Computed values

amorphous mixed oxide of indium, gallium and zinc in the atomic proportions 2:3:1, In atom (bonded to 5 O; to 6 O without the defect; 2.48 Å from the defect) at an O vacancy (charge 0; the missing O was bonded to 2 In and 2 Ga; nearest metals Ga at 1.6 Å, In at 1.8 Å, In at 2.5 Å, Ga at 2.8 Å and Zn at 2.9 Å) by LAK on r2SCAN geometries (remark: such values missed their lab check, which had only other elements; a learned potential made the glass) -> ¹¹⁵In NMR quadrupolar coupling parameter C_Q 258 MHz